Computed values

Crystal  Symmetry  System  Functional  Result
Cd4HgS3Te2  Cm  (010) surface, 4.3 Å film  HSE  ionization energy 6.14 eV
RbAuS<sub>2</sub>  #127  -  rev-vdW-DF2  effective mass of electrons 0.66 m₀